Computed values

formula	symmetry	system	experiment	method	result
ThTi6N2	I4/mmm	-	-	DFT (r2SCAN)	ρ 6.57 g/cm³; decomposition energy (negative if stable) 151 meV/atom; cohesive energy 5.67 eV per atom; N(EF) 0.66 per eV per atom
P2O5	Pmn21	-	P2O5 (hexagonal, R3c): cohesive energy 4.9512 eV per atom (0 K); P2O5 (phase not stated): density 2300 kg/m³ (298 K)	r2SCAN+rVV10	ρ 2.44 g/cm³; decomposition energy (negative if stable) 73 meV/atom; cohesive energy 5.14 eV per atom
ilmenite-type LiAsO3	R-3	-	-	AFQMC on cohesion (against r2SCAN)	ΔE_coh (AFQMC − DFT) 0.06 eV per atom
Zn2TeSe	P-4m2	-	-	r2SCAN+rVV10	magnetization M 0.00 Bohr magnetons per atom
hexagonal Mn3Sn	P63/mmc	-	-	DFT (r2SCAN)	magnetization M 0.00 Bohr magnetons per atom
CaZnUO5	P21/m	-	-	PET-OMat, harmonic, on a structure that the potential relaxed and DFT didn't	minimum optical mode frequency at Γ from a machine-learning force field (MLFF, imaginary modes negative) 28 cm^-1; highest Γ-point phonon frequency without LO-TO splitting (machine-learning potential) 681 cm^-1; lowest vibrational wavenumber among modes that double the unit cell (machine-learned force field, negative when imaginary) 14 cm^-1; MLIP minimum phonon frequency ω_min (negative if imaginary, otherwise 0) 0 cm^-1; highest phonon frequency from a machine-learned interatomic potential 737 cm^-1; average phonon frequency from a machine-learning interatomic potential 307 cm^-1
AlGe	Cmcm	-	-	DFT (r2SCAN)	E_f 0.09 eV per atom
Sn4Ge11O8	P1	spin polarization neglected	-	r2SCAN+rVV10	average volume per atom 16.4 Å³ per atom
U2Os3Ir	P63/mmc	-	-	DFT (r2SCAN)	maximum local magnetic moment 1.92 μB; Js 0.41 T; magnitude of the spin polarization at the Fermi level 31 %; ferromagnetic stabilization energy relative to the lowest competing magnetic order 31 meV per magnetic atom
ZnMn2UO6	R3	-	-	r2SCAN+U+rVV10	ρ 7.02 g/cm³; decomposition energy (negative if stable) 64 meV/atom
Y4Co3RuO14	R-3m	-	-	r2SCAN+U	bulk modulus B 200 GPa
K2NiN2H2	C2/m	start: HSE06	-	spin-polarised G0W0 from HSE06 (with r2SCAN+U's spin-orbit coupling added)	HSE06+G0W0 band gap with spin-orbit coupling 3.95 eV; energy separation between spin-up and spin-down conduction band minima from one-shot GW on HSE06 with spin-orbit interaction 0.00 eV; HSE06+G0W0+SOC energy of the lowest empty d level relative to the conduction band minimum 0.00 eV
Ba3B2	P4/mmm	-	-	DFT (r2SCAN)	E_f -0.23 eV per atom
Ni2MnGa	I4/mmm	-	-	DFT (PBEsol)	average volume per atom 11.6 Å³ per atom
Fe32AsSe8S23	Cmm2	-	-	DFT (r2SCAN)	average volume per atom 20.2 Å³ per atom
In3AlBi4	P-42m	-	-	G0W0 from HSE06 with spin-orbit coupling	G0W0 class margin 0.09 eV